GaSi in P63/mmc; DFT-LDA; N(E) within ~0.2 eV of EF 0.420 states/eV per atom; mean carrier speed at the Fermi energy 12.07 10⁵ m/s; ΔE (vs. I-4m2 phase) 82.16 meV/atom